Simulation summary

crystal, space group, system, functional, remark, computed bandgap [eV]
Ni2Sn3, R-3c, -, HSEsol, -, 0.00
Y2HfGa2, P4/mbm, "(100) surface, 18.2 Å film", HSE06, -, 0.00
PdPtTe₃Se, P3m1, "ultrathin sheet, 3 layers", LDA, -, 0.00
SnV₂ZrSe₈, C2, -, LDA, "doubtful: the cells may differ in a second way, such as a distortion that only some of them made, so their differences needn't come from the stated change", 0.00